Calculated properties

[HSE] tetragonal Fe4Pt4Ni [I4/mmm] (remark: doubtful: it includes the strain energy of another functional's geometry): formation energy = -0.36 eV per atom
[PBEsol+SOC] cubic MoMnIrSi [F-43m], (110) surface, 4.2 Å film (remark: doubtful): magnetic moment = 0.61 μB per atom
[LDA] La3Bi2Te [Immm], (100) surface, 9.2 Å film: calculated band gap = 0.00 eV
[r²SCAN] hexagonal LaPt3Al2 [P6/mmm], neutral missing Al atom, 36-atom cell: density of states within about 0.4 eV of the Fermi level = 0.369 states/eV per atom